We ran r2SCAN+D3(BJ)-ATM on $\mathrm{V_{Cl}}^{0}$ (site 1 of 3) in RbCs$_{5}$Cl$_{6}$ [P-3m1, no. 164] (36-atom cell, chemical potentials of the pure elements) (remark: doubtful: it includes the strain energy of another functional's geometry) and found that its formation energy is 4.8 eV. When $\mathrm{V_{Ti}}^{0}$ in BTO [Cmm2, no. 35] (in-plane strain: +2.4% biaxial, plane: (110), cell size: 30 atoms, μ$_{i}$ = μ$_{i}$(pure element)) is calculated with DFT (r2SCAN) (remark: doubtful: it includes the strain energy of another functional's geometry), the formation energy is 14.4 eV. When $\mathrm{As_{i}}^{0}$ in CuZrSiAs [P4/nmm, no. 129] (32-atom cell, chemical potentials of the pure elements) is calculated with MACE-MPA-0 (machine-learned potential), the formation energy is 2.4 eV. When $\mathrm{P_{Al}}^{0}$ in ordered Ga$_{0.5}$Al$_{0.5}$P [R3m, no. 160] (28-atom cell, chemical potentials of the pure elements) is calculated with DFT (PBEsol) (remark: doubtful: it includes the strain energy of another functional's geometry), the formation energy is 3.0 eV. We ran rVV10 on a neutral Te vacancy (next to 3 Nb) in NbMoTe4 [P-6m2] (24-atom cell, from the pure elements) and found that its formation energy is 1.8 eV. We ran PET-OMAD-S (machine-learned potential) on $\mathrm{V_{Pt}}^{0}$ in Al$_{2}$CuPt [P4/mmm, no. 123] (32-atom cell, chemical potentials of the pure elements) and found that its formation energy is 1.8 eV. We ran PET-OMat-S (machine-learned potential) on a neutral In-on-Al antisite in InAlSb2 [P-4m2] (under +1% of biaxial strain in the (001) plane, 32-atom cell, from the pure elements) and found that its formation energy is 0.1 eV. When a neutral Zn-on-Mg antisite in Mg2HgZnO4 [P4/mmm] (32-atom cell, from the pure elements) is calculated with DFT (r2SCAN), the formation energy is 2.8 eV. When $\mathrm{V_{P}}^{0}$ (next to 4 Al) in Al$_{3}$GaP$_{3}$As [R3m, no. 160] (32-atom cell, chemical potentials of the pure elements) is calculated with PET-OMat-S (machine-learned potential), the formation energy is 3.9 eV. We ran DFT (PBEsol) on $\mathrm{V_{Ge}}^{0}$ (site 1 of 2) in SnSi$_{3}$C$_{2}$Ge$_{2}$ [P3m1, no. 156] (32-atom cell, chemical potentials of the pure elements) (remark: doubtful) and found that its formation energy is 1.1 eV. We ran SevenNet-0 (machine-learned potential) on $\mathrm{C_{i}}^{0}$ in silicon carbide [Imm2, no. 44] (biaxially strained by -3% in the (110) plane, supercell of 32 atoms, carbon-rich) and found that its formation energy is 4.4 eV. When $\mathrm{V_{Se}}^{0}$ (site 6 of 6) in ordered Bi$_{2}$Se$_{1.5}$Te$_{1.5}$ [Pm, no. 6] (40-atom cell, chemical potentials of the pure elements) is calculated with PBE+D3 (remark: doubtful: it includes the strain energy of another functional's geometry), the formation energy is 1.6 eV.